cesium manganese selenide Cs2Mn3Se4 in Ibam, #72; r2SCAN+rVV10; Se p-orbital contribution to the top of the valence band: 61 %